[PET-OMat-S (machine-learned potential)] Ni2Au2Sn3 [Amm2]: cell volume per atom = 19.6 Å³ per atom